| compound | symmetry | system | theory | ¹³C Fermi contact term a [MHz] | axial component b of the carbon-13 hyperfine tensor (A∥ = a + 2b) [MHz] | spin density integrated over the atom's Voronoi cell [electrons] | integrated s spin density inside the atomic PAW sphere [electrons] | atomic p spin population ρ_p (PAW sphere) [electrons] |
|---|---|---|---|---|---|---|---|---|
| C | Fd-3m | Pt on C's site, charge +1, spin 1/2, about C3v symmetry, nucleus: C with 3 C at 1.50 Å and 1 Pt at 1.86 Å, with the most spin | HSE | 58.4 | 45.7 | 0.357 | 0.016 | 0.242 |